First-principles data

SG4 gives the (11-20) surface plane of rhombohedral KAcSeTe (R3m) (4.6 Å thick film) an electron affinity (EA) of 2.18 eV.
r2SCAN predicts that the (100) surface plane of tetragonal SrCaGe (P4/nmm) (17.1 Å thick film) has an electron affinity (EA) of 2.48 eV.
LDA predicts that the (110) surface plane of monoclinic Ba$_2$Ta$_2$O$_7$ (C2/m) (12.4 Å thick film) has an electron affinity (EA) of 2.55 eV.
HSE03 predicts that the (010) surface plane of orthorhombic BeZnTe$_2$ (Pmc2$_1$) (14.3 Å thick film) has an electron affinity (EA) of 3.02 eV.